Calculated properties

MoO(OH)Cl2* → MoOCl2* + OH* on the Mo/N-terminated β-Mo2N(001) surface by r2SCAN+rVV10//rev-vdW-DF2 (remark: the same calculation in rev-vdW-DF2 missed its lab check; may include the slab's own magnetism) => Ea from the adsorbed reactant 1.05 eV
(110) BCC Ta/(111) FCC Rh stack, listed from the bottom up, matched at 9:11 surface cells, strained by up to 0.3%, each crystal's close-packed rows turned from the last one's by 5° by DFT (r2SCAN) (remark: an idealized interface) => lower tantalum net Bader charge per unit area 6.3 e/nm², upper rhodium net Bader charge per unit area -6.3 e/nm²
low-density amorphous structure of InGaZnO4 at 5.53 grams per cubic centimetre, O atom (bonded to 3 In; 1.82 Å from the defect) at an O vacancy holding two H (charge +2; as one H on metal and a hydroxyl; the missing O was bonded to 3 In and 1 Ga; nearest metals Ga at 1.9 Å, In at 2.3 Å, In at 2.4 Å, In at 2.6 Å and In at 3.5 Å) by HSE06 on r2SCAN geometries (remark: such values missed their lab check; a learned potential made the glass; includes a lasting rearrangement of the glass; the sign means little, as η is near 1) => ¹⁷O quadrupolar coupling constant C_Q 3.94 MHz
3C-SiC [F-43m], vacancy on C's site, charge +2, no free-carrier scattering, 1e20 defects/cm³ by r2SCAN + T-matrix and Boltzmann transport (remark: this method missed its lab check on dopants that give free carriers; the defect's scattering is probably a little low; may not be converged in the phonon mesh; a lower structure may have been missed; this charge state may not be the stable one) => κL at 200 K 342 W m⁻¹ K⁻¹, κL at 400 K 180 W m⁻¹ K⁻¹, κL at 600 K 128 W m⁻¹ K⁻¹
Al(acac)(CH3)2 adsorbed on Al-terminated θ-CuAl2(001), acac: acetylacetonate by detailed balance with unit sticking on optB88-vdW//rev-vdW-DF2 (remark: the same calculation in rev-vdW-DF2 missed its lab check on binding energies) => lg(k_des/s⁻¹) at T = 200 °C -2.0, lg(k_des/s⁻¹) at T = 300 °C 1.9, lg(k_des/s⁻¹) at T = 400 °C 4.6
O/Al(111) with 29.0 O atoms nm⁻² adsorbed on the originally clean surface, removal of one surface atom as Al(g), 0.83 nm² cell by rev-vdW-DF2//r2SCAN+rVV10 (remark: not checked against measurements; a rebuilt layer, which a real surface needn't reach; an upper bound) => E_rem, lowest value among the sites found, any ligands sourced from the surface 3.42 eV
(0001)-oriented wurtzite Al0.67Sc0.33N between short-circuited titanium-terminated TiN(111) electrodes, 12 cation planes thick, ordered alloy with zigzag chains of the rarer cation, rock-salt TiN strained to fit the film, abrupt single-domain model, planes counted from the interface that the polarization points away from by r2SCAN+rVV10 (remark: not checked against measurements; the electrode is strained by up to 5.6%) => DOS at the Fermi level in cation layer 1 0.056 per eV per cation, DOS at the Fermi level in cation layer 2 0.0075 per eV per cation, DOS at the Fermi level in cation layer 3 0.00079 per eV per cation, DOS at the Fermi level in cation layer 4 8.5e-05 per eV per cation, DOS at the Fermi level in cation layer 5 1.4e-05 per eV per cation, DOS at the Fermi level in cation layer 6 2.6e-06 per eV per cation
uncovered TiN(100) compared with amorphous SiO2 having an OH density of 4.1 nm⁻², initial uptake of MoOCl4 after the inhibitor trimethoxy(propyl)silane (100 Pa; a layer with a one-molecule gap in each cell wherever it stays), precursor at 10 Pa by transition-state theory on optB88-vdW//r2SCAN+rVV10 (no better than guessing on published processes) (remark: r2SCAN+rVV10 missed its lab check on sticking probabilities; first steps on ideal surfaces, not a film's selectivity; one patch of a glass that a learned potential made; the slab has a lower form; this approach missed its lab check on selectivity; uptake on TiN(100) may be too high) => log10(rate on TiN(100) / rate on SiO2) at 250 °C 1.5, log10(rate on TiN(100) / rate on SiO2) at 400 °C 2.2, log10(rate on TiN(100) / rate on SiO2) at 550 °C 2.4
a-SiO2 (4.1 OH/nm²), reaction Mo(CO)6 → Mo(CO)5* + CO at a full inhibitor layer of benzotriazole (bound by benzotriazole + OH* → C6H4N3* + H2O; 2.1 per nm²), 1.45 nm² cell by HSE06-D3(BJ)//r2SCAN+rVV10 (remark: not checked against measurements; one patch of a glass that a learned potential made; the slab has a lower form) => apparent barrier (transition state vs. separated reactants) 0.68 eV, energy barrier with respect to the adsorbed state 1.45 eV, shift of the transition-state energy by the inhibitor, inhibited less uninhibited surface, each at its best site 0.42 eV, adsorbed-product state energy with respect to the isolated reactants 0.25 eV, reaction energy including product desorption, relative to the separated reactants 0.49 eV
the reaction Al(C2H5)* → Al* + C2H5* on Al-terminated Al3Ta(110) by harmonic transition-state theory on RPBE//rev-vdW-DF2 => log10 kf(200 °C) in s⁻¹ 6.4, log10 kf(300 °C) in s⁻¹ 7.4, log10 kf(400 °C) in s⁻¹ 8.2, log₁₀(k_−1/s⁻¹), reverse step, per site with θ = 1 for each reacting adsorbate, T = 300 °C 6.7
a single Cu adatom on Cu(111) with Pt in a quarter of its top layer by r2SCAN+rVV10 (remark: the added element's arrangement is assumed) => shortest distance to an Cu atom at the most stable adsorption site 2.37 angstrom, height above the topmost atom of the clean surface at the most stable adsorption site 1.87 angstrom, Bader charge in the ground-state adsorption site 0.18 e, magnitude of the Hirshfeld atomic spin population N↑ − N↓ of the adatom at the minimum-energy site 0.00 Bohr magnetons
C2H6 adsorbed on Si-terminated Mo5Si3(110) by rev-vdW-DF2 (remark: this method missed its lab check) => adsorption energy ΔE_ads (exothermic negative) -0.24 eV, formation energy relative to CH4(g) and H2(g) 0.47 eV